Zr2BeB3 (space group Pmma), spin-unpolarized by r2SCAN → ΔH_f -0.84 eV per atom
URu3C (space group Pm-3m) by r2SCAN+rVV10 → ΔH_f -0.16 eV per atom
Cs2InCl5 (space group Pnma) by r2SCAN+rVV10 → ΔH_f -2.00 eV per atom
Co3Sc2F15 (space group C2/m) by PBEsol → ΔH_f -2.59 eV per atom